Computed values

Compound & System & Method & Remark & Core-level Hf 4f7/2 binding-energy shift (relative to the substrate's own line) [eV] \\
\hline
monoclinic HfO2 (-111) surface after fluorination (18.3 × 10¹⁴ F atoms/cm²) & surface Hf atom (bonded to 4 F and 4 O; 2.3 Å below the adsorbate-free surface's top heavy atom) beside intact adsorbed MeOH, adsorbed at an areal density of 0.76/nm² & HSE06 ΔSCF on r2SCAN+rVV10 geometries & its lab check passed, but had no case like this; the surface is metastable, as it has a lower form; a bond of the surface opens; less sure for a transition metal in a compound & 1.10 \\